Computed values

A pair made of a Ti substitutional on Hf and a C substitutional on O (TiHf–CO) in monoclinic HfO<sub>2</sub> (charge -1, spin 1/2, on the O site with 4 Hf at a mean 2.20 Å, about C1 symmetry, nucleus: O with 3 Hf at 2.11 to 2.18 Å and 1 Ti at 2.31 Å, 2.55 Å from the atom with the most spin) was studied in HSE06 hybrid DFT (remark: this charge is never the stable one), where its principal ¹⁷O hyperfine value (smallest in size) equals -17.8 MHz, its principal ¹⁷O hyperfine value (middle in size) equals -18.4 MHz, its principal ¹⁷O hyperfine value (largest in size) equals -48.6 MHz and its core-polarization part of the isotropic ¹⁷O hyperfine coupling equals 8.03 MHz. Os on Zr's site in monoclinic ZrO2 in P21/c (charge -1, spin 1/2, about C1 symmetry, nucleus: O with 1 Os at 2.01 Å and 2 Zr at 2.01 to 2.15 Å, 2.01 Å from the atom with the most spin) was studied in HSE06 hybrid DFT, where its principal ¹⁷O hyperfine value (smallest in size) equals 2.02 MHz, its principal ¹⁷O hyperfine value (middle in size) equals 4.72 MHz, its principal ¹⁷O hyperfine value (largest in size) equals -15.3 MHz and its core-polarization part of the isotropic ¹⁷O hyperfine coupling equals 3.53 MHz.